Calculated properties

Formula  Space group  Theory  Remark  Formation energy from the elements [eV per atom]
orthorhombic ScSi₂V  Pmn2₁  TPSS  doubtful: it includes the strain energy of another functional's geometry  -0.6
monoclinic ordered Cd₀.₅Zn₀.₂₅Hg₀.₂₅Te  Cm  PBEsol  -  -0.3